Computed values

| crystal | case | theory | shortest distance from the molecule's H to the surface's O [Å] | net Bader charge of the adsorbed molecule [e] |
|---|---|---|---|---|
| α-cristobalite SiO2(101) with a surface Si-H density of 4.9 nm⁻² | aniline adsorbed, 1.63 nm² cell | r2SCAN+rVV10 | 2.25 | 0.02 |